Within G0W0@r2SCAN (with r2SCAN's spin-orbit coupling added), Zn2SeCl2 [P-4m2] is found to have a calculated Eg^dir (G0W0+SOC) of 3.53 eV and a calculated offset of the smallest direct gap above the band gap in G0W0 with SOC of 0.00 eV.

Sc2AgNaS4 [R-3m] was studied in r2SCAN, where its volume per atom equals 19.8 Å³ per atom.

Within r2SCAN, MnTi2B2 [P4/mbm] is found to have an E_hull (compound itself excluded from the hull) of -3 meV atom⁻¹ and a DOS at EF of 0.26 per eV per atom.

Within r2SCAN, zinc(II) selenocyanate [P4_12_12] is found to have a low-frequency dielectric constant of 4.2.

Within PBEsol, NiAs-type niobium(II) sulfide [P6_3/mmc] is found to have an Allen–Dynes logarithmic average frequency of 19.1 meV, a London penetration depth λL in the clean limit of 45 nm, a clean-limit coherence length of 22 nm, a Fermi-surface variation of the superconducting energy gap Δ of 58 % and a twice the first moment of the Eliashberg function α²F(ω) of 682 meV².

CuPdLiGe [F-43m] was studied in r2SCAN, where its Allen-Dynes logarithmic average frequency ωln calculated with the r2SCAN functional equals 8.1 meV, its λL (clean limit, r2SCAN) equals 33 nm, its ξ0 (clean limit, r2SCAN) equals 252 nm, its relative spread of the superconducting gap Δk across the Fermi surface in r2SCAN equals 33 % and its r2SCAN-calculated λ × mean-squared phonon energy equals 135 meV².

AgThAsO [P4/nmm] was studied in r2SCAN, where its total magnetic moment per atom equals 0.00 μ_B/atom.

NiK2Te [Cmcm] was studied in r2SCAN+rVV10, where its enthalpy of formation equals -0.46 eV/atom.

Within vdW-DF-cx, thallium metaniobate [P4mm] is found to have a theoretical density of 8.34 g/cm^3.

Within r2SCAN, CaTaN2 [R-3m] is found to have a ħω_p (minimum over directions) of 3.94 eV, a maximum plasma frequency over all directions of 5.99 eV, a square root of the Fermi-surface average of v_F² of 6.65 10⁵ m/s, a ρ × λ of 11.5 10⁻¹⁶ Ω m², a resistivity–mean free path product along the most favorable axis of 9.4 10⁻¹⁶ Ω m² and a highest ρλ among the transport axes of 21.0 10⁻¹⁶ Ω m².

Within PET-OMAD, Reuss's bound at 300 K (on a structure that the potential relaxed and DFT didn't), PtSrP2 [Cmcm] is found to have a bulk modulus in the Reuss approximation at 300 K computed with a machine-learned force field of 39 GPa.

Within HSE06, Sn17In2 [P1] is found to have a calculated smallest direct gap of 1.06 eV.